At the PET-OMat-S (machine-learned potential) level, tetragonal BaSrAu2 in #123 shows an elastic stiffness constant C44 of 11.79 GPa, a Poisson's ratio from the Hill-averaged bulk and shear moduli of 0.324, an aggregate compressional wave velocity V_P of 2.473 km s⁻¹, a transverse wave speed c_T in a polycrystalline solid of 1.261 km s⁻¹ and an elastic Debye temperature θ_D of 134.4 K. At the PBEsol level, tetragonal In4GaAs5 in #82 shows an elastic stiffness constant C44 of 38.26 GPa, a Poisson's ratio from the Hill-averaged bulk and shear moduli of 0.286, a Vickers hardness (empirical model) of 4.372 GPa, an aggregate compressional wave velocity V_P of 4.167 km s⁻¹, a transverse wave speed c_T in a polycrystalline solid of 2.282 km s⁻¹ and an elastic Debye temperature θ_D of 252.6 K.